DFT results

Sc₈Fe₃Ru₄ in Pm3̄m by GGA-PBEsol → shear modulus μ 40 GPa, elastic modulus (E) 109 GPa
BaNdCuO₂(BO₃) in P4bm by r²SCAN (remark: 4f moments left out) → site magnetic moment (max.) 0.51 Bohr magnetons, spontaneous magnetization 0.00 T, energy advantage of parallel spin alignment over the best alternative arrangement -79 meV per magnetic atom
Na₂Pb in Cmcm by r²SCAN → magnetization M 0.0 μ_B/atom
Al₂IrO₆ in P3̄1m by r²SCAN → site magnetic moment (max.) 0.87 Bohr magnetons, spontaneous magnetization 0.00 T, energy advantage of parallel spin alignment over the best alternative arrangement -107 meV per magnetic atom